First-principles data

1. Ge0.875V0.125S (Pnma), random alloy: r2SCAN+rVV10 (remark: The cell didn't keep the structure that is given, since its layers have bonded to each other (one V-S contact between them has closed from 3.18 to 2.51 Å), so its values are those of a distorted form) mean lengths of the given structures bonds (Ge–S) 2.43 Å, mean lengths of the given structures bonds (V–S) 2.46 Å
2. orthorhombic RbFeZrS3 (#63): r2SCAN+SOC magnetic anisotropy constant 0.13 MJ/m³, magnetic anisotropy energy 0.11 meV per magnetic atom, magnetic anisotropy field 1.3 T, magnetic hardness parameter 1.58, bound on the energy product 13 kJ/m³
3. NbP(001) on rhombohedral BaTiO3(11-20): r2SCAN+rVV10 (remark: this method failed a lab check: work of separation) work of separation 0.70 J/m²
4. alpha-quartz GeO2 (P3121), vacancy of O next to a vacancy of O: r2SCAN (remark: v_O–v_O(+2) may not be converged) metastable transition level above valence band (+3/+2) 0.87 eV, metastable transition level above valence band (+2/+1) 2.36 eV
5. trigonal Pd2Pt3Ag (#164): r2SCAN+SOC orbital moments (spins along c, Pd) 0.035 μB, orbital moments (spins along a, Pd) -0.007 μB
6. hexagonal Ba3Te2O9 (#194), substitutional Y impurity at the Ba site, site 4f at 1/3 2/3 0.56, in the growth that favours it most: r2SCAN with HSE06 band edges formation energy with Fermi level at valence band top (charge +1) -0.26 eV, formation energy with Fermi level at valence band top (charge -1) 6.52 eV
7. zinc-blende GeSi (#216), substitutional Sr impurity at the Ge site: DD-RSH-CAM transition level above valence band (0/-1) 0.33 eV, transition level below conduction band (0/-1) 0.68 eV
8. monoclinic Cs4RbAu2H (#12), recoil-free γ-ray resonance absorption by gold-197: r2SCAN quadrupole splitting (Au) -0.54 mm/s, field gradient Vzz (Au) -5.08 ×10²¹ V/m², field gradient's asymmetry (Au) 0.11
9. amorphous silicon-nitrogen-oxygen (40 at.% Si, 40 at.% N and 20 at.% O), substitutional Co impurity at the Si site: HSE06 (remark: this method failed its lab check in oxides; a learned potential made the glass) standard deviation over sites of the transition level above valence band (0/-1) 0.43 eV
10. cubic Li3Ag2Ge3 (#224): HSE06+SOC undoped Seebeck coefficient with scattering by density of states (300 K) 5 μV/K, undoped Seebeck coefficient with scattering by density of states (600 K) 8 μV/K
11. Nb2C(100) on trigonal SiO2(10-10): r2SCAN+rVV10 interface dipole -0.47 eV
12. tetragonal TmOI (#129), substitutional Eu impurity at the Tm site, in the growth that favours it most: r2SCAN+rVV10 with HSE06 band edges formation energy with Fermi level at valence band top (charge 0) 0.84 eV
13. rhombohedral CuGaTe2 (#160): r2SCAN+rVV10 rms displacement along one axis at 298 K (Cu) 0.131 Å, rms displacement along one axis at 298 K (Ga) 0.116 Å, rms displacement along one axis at 298 K (Te) 0.108 Å
14. monoclinic Y2Fe2Si2C (#12): r2SCAN+SOC magnetic anisotropy energy 0.028 meV per magnetic atom
15. amorphous NbYO4–GaN interface: r2SCAN with hybrid band edges (remark: a learned potential made the glass; this method failed a lab check: barrier for electrons) electron barrier 1.099 eV
16. BaMg5Sb4 (P-3m1): r2SCAN+SOC (remark: The undoped crystal's own electrons and holes change the coefficient by 10 μV/K or more up to 10¹⁸ per cm³ at 600 K and up to 10¹⁹ at 900 K, and the second set's often at heavier doping and lower temperature too. Those values, of which some even have their sign reversed, hang on the gap, and on giving electrons and holes the same relaxation time. r2SCAN usually makes a gap too narrow. HSE06 gives these bands a gap of 0.65 eV) undoped Seebeck coefficient (300 K) -80 μV/K
17. tetragonal Sc5Ga2Sb (#140): r2SCAN Curie temperature 193 K, mean field temperature 215 K, Curie Weiss temperature 215 K, magnon bandwidth 66 meV
18. monoclinic Y3VO5(OH)3 (#11), at 300 K: r2SCAN+U lattice thermal conductivity 3.9 W/(m K), isotopically pure lattice thermal conductivity 3.9 W/(m K), lattice thermal conductivity in 100 nm grains 2.8 W/(m K), lattice thermal diffusivity 1.5 mm²/s, heat capacity weighted anharmonic linewidth percent of frequency 2.7
19. monoclinic Pt3AuZn6 (#11): r2SCAN field gradient Vzz (Au) -9.86 ×10²¹ V/m², field gradient's asymmetry (Au) 0.07, quadrupole coupling size (Au) 130 MHz, highest NQR line (Au) 65.2 MHz
20. half-Heusler TiNiSb: r2SCAN+SOC magnetic anisotropy constant -0.12 MJ/m³, magnetic anisotropy energy -0.038 meV per magnetic atom
21. BeCdGe2P4 (I-4), Mn on Ge's site, site 2d at 0 0.5 0.75, in the growth that favours it most: r2SCAN with HSE06 band edges formation energy with Fermi level at valence band top (charge +1) 0.95 eV, formation energy with Fermi level at valence band top (charge 0) 0.97 eV
22. monoclinic Ti8V2Fe (#12): r2SCAN+SOC magnetic anisotropy constant 0.022 MJ/m³, magnetic anisotropy energy 0.0083 meV per magnetic atom
23. tetragonal SrTiO3 (I4/mcm), Al on Ti's site, in the growth that favours it most: r2SCAN with HSE06 band edges (remark: By its imaginary polar vibration the perfect crystal would distort at 0 K, and these numbers are for the undistorted form) formation energy with Fermi level in mid gap -0.08 eV
24. Sc2S3-type Yb2Se3: r2SCAN+rVV10 colour CIELAB (a*) 3